Calculated properties

## CdI2-type vanadium ditelluride
vdW-DF-C09 results
total DOS at the Fermi energy: 0.731 states/eV per atom
⟨v$_{F}$⟩: 2.285 10⁵ m/s
degree of spin polarisation around E$_{F}$: 40.77 %
maximum site-projected spin moment: 1.124 μB

## PdNi3Si4 (space group Pm)
GFN1-xTB (tight binding) results
remark: doubtful: it relaxed to a cell whose proportions differ from the given one's by over 8%; without LO-TO splitting
maximum zone-center phonon frequency (no LO-TO splitting): 320 cm^-1

## rutile hafnium oxide, at 12 GPa
PBE results
lowest optical phonon frequency at Γ (imaginary shown as negative): 65.44 cm^-1
mean electronic dielectric constant ε$_{∞}$: 4.647
experiment: HfO2 (phase not stated) at ambient pressure: electronic permittivity = 4 (from refractive index squared)

## WNi$_{6}$O$_{12}$ (space group R$\bar{3}$)
r2SCAN results
maximum site-projected spin moment: 1.080 μB

## RbLaOSe (space group Pmm2)
PBEsol results
lattice parameter a: 4.048 Å
lattice parameter b: 5.497 Å
c lattice constant: 5.603 Å
crystallographic density D$_{x}$: 4.253 g cm⁻³
average nearest-neighbor distance: 2.583 Å

## ordered Hf$_{0.25}$Zr$_{0.25}$Ti$_{0.5}$Si (space group Pm), +2.4% biaxial strain in the (001) plane
revTPSS results
calculated band-gap energy: 0.00 eV

## ordered ZnGe$_{0.5}$Si$_{0.5}$N$_{2}$ (space group P2$_{1}$), -1% uniaxial strain along [100]
WC results
calculated direct band gap: 2.438 eV

## B2 ScAl (space group Pm-3m)
PBE results
single-crystal elastic constant C44: 90.27 GPa
ν$_{H}$: 0.270

## Nb$_{2}$B (space group P$\bar{3}$m1)
PET-OMat-S (machine-learned potential) results
formation enthalpy: -0.31 eV/atom

## Zn$_{5}$Ca (space group P6/mmm)
PET-OMAD-S (machine-learned potential) results
atomic volume: 16.7 A^3/atom

## CdPd6Au (space group P4/mmm)
SevenNet-0 (machine-learned potential) results
atomic volume: 16.4 A^3/atom

## TiCaO$_{2}$Te (space group P4/mmm)
MACE-MPA-0 (machine-learned potential) results
single-crystal elastic constant C44: 3.67 GPa
ν$_{H}$: 0.334
speed of sound (longitudinal, polycrystalline): 5.096 km s⁻¹
isotropic aggregate V$_{S}$: 2.544 km s⁻¹
Debye temperature (elastic): 322.7 K

## CrCoF2Cl2 (space group Cmmm)
PBEsol results
remark: without LO-TO splitting
maximum zone-center phonon frequency (no LO-TO splitting): 436 cm^-1

## ordered Ta$_{0.5}$Nb$_{0.5}$As$_{0.25}$P$_{0.75}$ (space group C2), -3% uniaxial strain along [010]
PBEsol results
distance from phosphorus to the furthest atom in its first coordination sphere: 2.554 Å
average transverse strain: 0.791 %

## Zn$_{2}$NCl (space group P3m1)
PBE+D3(BJ) results
compression modulus: 50 GPa

## VNb$_{4}$C$_{5}$ (space group R$\bar{3}$m), at 2 GPa
PBEsol results
atomic volume: 10.5 A^3/atom